HfZrTi2O8 (space group C222), +1.6% uniaxial strain along [001]; PBEsol; longest Zr–neighbour distance in the first coordination sphere 2.155 Å; mean transverse normal strain -0.663 %
ZrPt3Si3Ge (space group Pm), -1% biaxial strain in the (001) plane; PBEsol; longest Zr–neighbour distance in the first coordination sphere 3.337 Å; out-of-plane strain normal to (001) 1.375 %
Hf4Zr2NbN7 (space group C2/m), -1.5% uniaxial strain along [001]; PBE; longest Zr–neighbour distance in the first coordination sphere 2.355 Å; mean transverse normal strain 0.479 %
Zr2Ti3N5 (space group C2/m), -1.2% uniaxial strain along [001]; PBE; longest Zr–neighbour distance in the first coordination sphere 2.291 Å; mean transverse normal strain 0.337 %
baddeleyite (ZrO2), -2.25% biaxial strain in the (010) plane, other dimensions held; LDA; longest Zr–neighbour distance in the first coordination sphere 2.170 Å
ZrSi2O6 (space group C222), -3% uniaxial strain along [010]; PBEsol; longest Zr–neighbour distance in the first coordination sphere 1.944 Å; mean transverse normal strain 1.023 %
Pb2ZrTiO6 (space group Amm2), +1% uniaxial strain along [100]; LDA; longest Zr–neighbour distance in the first coordination sphere 2.257 Å; mean transverse normal strain -0.331 %
HfZrN2 (space group C2/m), -2.4% uniaxial strain along [010]; PBE; longest Zr–neighbour distance in the first coordination sphere 2.313 Å; mean transverse normal strain 0.671 %
CuZr (space group Cm), -0.5% biaxial strain in the (001) plane; r²SCAN; longest Zr–neighbour distance in the first coordination sphere 3.325 Å; out-of-plane strain normal to (001) 0.573 %
HfZrO4 (space group Pban), +1% biaxial strain in the (100) plane; PBE; longest Zr–neighbour distance in the first coordination sphere 2.078 Å; out-of-plane strain normal to (100) -0.393 %
HfZr3S8 (space group P1); PBE; longest Zr–neighbour distance in the first coordination sphere 2.728 Å
ZrTi3Si3Ge (space group Pm), +0.8% biaxial strain in the (001) plane; PBEsol; longest Zr–neighbour distance in the first coordination sphere 2.919 Å; out-of-plane strain normal to (001) -0.689 %